Calculated properties

Within SOGGA11, a neutral P interstitial (Pᵢ) in BaMnPF (P4/nmm, no. 129) (cell size N_atoms = 32) is found to have a N(E) within ~0.4 eV of E_F of 0.592 states/eV per atom, a spin polarization around the Fermi energy of -50.30 % and a largest atomic spin magnetic moment of 1.357 μB.